Compound & Space group & Case & Method & Remark & p-projected spin magnetization within the atom's PAW sphere [electrons] \\
\hline
rocksalt MgO & - & substitutional Tc on the Mg site, charge +2, spin 3/2, about Oh symmetry, nucleus: O with 1 Tc at 2.02 Å and 5 Mg at 2.15 to 2.24 Å, 2.02 Å from the atom with the most spin, mean of 6 alike & HSE & - & 0.056 \\
alpha-Al$_{2}$O$_{3}$ & R-3c, #167 & Pt at an interstitial site, charge -1, spin 1/2, about C1 symmetry, nucleus: O with 3 Al at 1.77 to 1.95 Å, 2.68 Å from the atom with the most spin & HSE & this charge is never the stable one & 0.013 \\